{"formula": "3C-SiC", "sg": "F-43m", "case": "Nb on Si's site", "xc": "r2SCAN meta-GGA", "distance from the Nb atom to its nearest neighbour, C (charge 0) [Å]": 2.03, "displacement of the Nb atom from the lattice site (charge 0) [Å]": 0.07}